- Si-C bond rupture in the SiF3-C2H5 model cluster by acid hydrolysis with H3O⁺(aq), representing a pristine or plasma-processed low-k film, associative pathway, 3 additional explicit waters, etchant concentration 1 mol/L: r²SCAN-D4/SMD//B3LYP-D4 (remark: this method missed its lab check; in ωB97M-V/SMD it lies below a neighboring minimum, so is no barrier from that side; probably too high, as the hydronium must stay beside the bond) Gibbs energy of the first transition state relative to the separated reactants (Si-O forms, 25 °C) 65.7 kJ/mol
- 4H-carborundum in P6_3mc, No. 186, Ca atom occupying a Si lattice site (Ca_Si), 4H polytype, charge +1, spin 3/2, on the quasi-cubic site of Si, about Cs symmetry, nucleus: Si with 4 C at 1.83 to 1.89 Å, 3.85 Å from the atom with the most spin, mean of 4 alike: r²SCAN on HSE06 geometries (remark: a state with opposed spins is lower; the ground state is unsure) net spin on the atom (in its Voronoi cell) 0.001 electrons
- CpH adsorbed on Al-terminated NiAl(100): detailed balance with unit sticking on RPBE//rev-vdW-DF2 (remark: the same calculation in rev-vdW-DF2 missed its lab check on binding energies) log10 of the desorption rate constant in s⁻¹ (200 °C) 1.9, log10 of the desorption rate constant in s⁻¹ (300 °C) 4.8, log10 of the desorption rate constant in s⁻¹ (400 °C) 6.8
- amorphous In-Zn-O with In:Zn = 1:5, O atom (neighbours Zn at 1.92 Å (which has 4 O), Zn at 1.95 Å (3 O), Zn at 2.04 Å (4 O), Zn at 2.08 Å (4 O); 3.32 Å from the defect) at an O vacancy (charge 0; the missing O was bonded to 1 In and 3 Zn; nearest metals Zn at 1.7 Å, In at 1.8 Å, Zn at 2.1 Å, Zn at 2.2 Å and Zn at 3.2 Å): LAK with a full core hole on r²SCAN geometries (remark: such values missed their lab check; a learned potential made the glass; includes a lasting rearrangement of the glass) shift of the onset of the O K-edge absorption (relative to the same atom without the defect) -0.43 eV, shift of the centroid of the O K-edge absorption (relative to the same atom without the defect) 0.16 eV
- wurtzite-phase Al0.67Sc0.33N (0001) layer between two grounded Ti-terminated TiN (111) contacts, 8 cation planes thick, ordered alloy with zigzag chains of the rarer cation, rock-salt TiN strained to fit the film, abrupt single-domain model, with 1/3 N removed and 1/3 O added for each outermost cation at its top interface, polarized toward the top interface: LDA on r²SCAN+rVV10 geometries (remark: not checked against measurements; the electrode is strained by up to 5.6%) out-of-plane electric field in the film (negative if it opposes the polarization) 0.9 MV/cm
- amorphous In-Ga-O with In:Ga = 1:5, O atom (bonded to 3 Ga at 1.85 to 1.87 Å) (the higher in coupling of 2 such), melt-quench model no. 3, without defects: r²SCAN with semicore states (remark: such values missed their lab check; a learned potential made the glass) quadrupole coupling C_Q of ¹⁷O 7.04 MHz
- wurtzite aluminium nitride in P6_3mc, No. 186, Ni atom occupying an Al lattice site (Ni_Al), charge state -2, 1 unpaired electron, free-carrier scattering neglected, defect concentration 1 × 10²⁰ cm⁻³: PBEsol (partly with r²SCAN force constants) + T-matrix and Boltzmann transport (remark: the same calculation in r2SCAN missed its lab check on dopants that give free carriers; the defect's scattering is probably a little low; leaves out scattering by the defect's spin or reorientation; sensitive to a small gap between the defect's levels) mean phonon-defect scattering rate from the force-constant change alone (2 THz) 0.84 ns⁻¹, mean phonon-defect scattering rate from the force-constant change alone (3 THz) 7.1 ns⁻¹, mean phonon-defect scattering rate from the force-constant change alone (4 THz) 200 ns⁻¹, mean phonon-defect scattering rate from the force-constant change alone (6 THz) 130 ns⁻¹, mean phonon-defect scattering rate from the force-constant change alone (8 THz) 130 ns⁻¹, mean phonon-defect scattering rate from the force-constant change alone (12 THz) 120 ns⁻¹
- interfacial Ru replacing Al in the CSL-matched Al3Sc(111)/AlN(000-1) interface with N-terminated wurtzite AlN, area per solute 1.16 nm², supercell with 4:13 surface cells, rotation angle 13.9°, in-plane strains in AlN of 3.2% and 3.2%: DFT (PBEsol) (remark: not checked against measurements; an idealized interface, with no sites tried inside the AlN; the solute relaxes over 1 Å off that site) segregation energy from a substitutional site in bulk Al3Sc (negative if bound) (most stable site) -0.61 eV